First-principles data

r²SCAN+rVV10 gives Bi(0001)/Mo2N(001) a W_ad (capped at 2γ_metal) of 0.46 J m⁻². r²SCAN+rVV10 gives Sb(0001)/B-terminated HfB2(0001) a W_ad (capped at 2γ_metal) of 0.42 J m⁻².